Computed values

Q: What does transition-state theory on r²SCAN+rVV10 give for the reaction HfCp(NMe2)3 → Hf(C5H5)(NMe2)2* + NMe2* (HfCp(NMe2)3 = (cyclopentadienyl)tris(dimethylamido)hafnium) on distorted cubic TaN(100), bare (1.54 nm² periodic slab, gas held at 10 Pa) (remark: this method missed its lab check on sticking probabilities; a structure isn't fully relaxed; the ideal slab's distortion is peculiar to this cell)?
A: The log10(k_−1/s⁻¹) for the reverse step at 250 °C is 2.5 and the log10 of the probability of reaction per gas-surface collision at 250 °C is 0.0.

Q: What does transition-state theory on optB88-vdW//r²SCAN+rVV10 give for the reaction Hf(NMe2)4 → Hf(NMe2)3* + NMe2* (Hf(NMe2)4 = tetrakis(dimethylamido)hafnium) at a full inhibitor layer of butanethiol (bound by BuSH → C4H9S* + ½ H2; 6.5 per nm²), less one molecule per cell, on clean (110)-oriented NiAl surface (0.92 nm² periodic slab, gas held at 10 Pa) (remark: not checked against measurements; a lower path may exist; a product has no bond to the surface, and might desorb; a surface atom is drawn up, over an unknown barrier; an inhibitor lifts off the surface, over an unknown barrier; an unconfirmed saddle; includes a rearrangement of the surface; the inhibitors move aside, over an unknown barrier; the reference layer relaxed to a lower form; with estimated vibrations)?
A: The log10(k_−1/s⁻¹) for the reverse step at 250 °C is 8.4.